RbInO2 (space group R3m) was studied in mBJ, where its CBM effective mass equals 0.40 m_0. Within r2SCAN, PbHg4S5 (space group Imm2) is found to have a CBM effective mass of 0.68 m_0. Within PBEsol, rhombohedral Ir4Sb4TeSe3 (space group R3) is found to have a CBM effective mass of 0.76 m_0. CsCuSe (space group Cmcm) was studied in PBEsol, where its CBM effective mass equals 0.34 m_0.